Computed values

PBEsol run on Hf₂P₂S [P3̄m1, #164] finished: elastic stiffness c33 = 174.5 GPa, elastic stiffness c44 = 49.82 GPa, polycrystalline Poisson's ratio ν (Hill average) = 0.285, polycrystalline longitudinal sound velocity = 3.832 km/s, speed of sound (shear waves, polycrystal) = 2.099 km/s, Debye temperature Θ_D from the average sound velocity = 263.9 K
LDA run on Ga₂AlAs₃ [P3m1, #156] finished: elastic stiffness c33 = 151.0 GPa, elastic stiffness c44 = 38.76 GPa
PBEsol run on wurtzite gallium monophosphide finished: elastic stiffness c33 = 189.4 GPa, elastic stiffness c44 = 42.61 GPa, polycrystalline Poisson's ratio ν (Hill average) = 0.243, empirical Vickers hardness estimate = 7.943 GPa, polycrystalline longitudinal sound velocity = 6.096 km/s, speed of sound (shear waves, polycrystal) = 3.553 km/s [lab value: GaP (F-43m): Poisson's ratio 0.305 (298 K), Knoop hardness 9.45 GPa (25 g load, varies by ±1550 MPa with indenter orientation), longitudinal speed of sound 6.32 km/s (298 K), transverse speed of sound 3.75 km/s]
PBEsol run on Zr₅Al₂C₃ [R3̄m, #166] finished: elastic stiffness c33 = 250.3 GPa, elastic stiffness c44 = 99.72 GPa